Within r²SCAN, PtAg2Au6 (space group C2/m) is found to have a color coordinate L* of 81, a CIELAB a* (+ red, − green) of 2, a CIE b* of 6 and a CIELAB chroma of 7.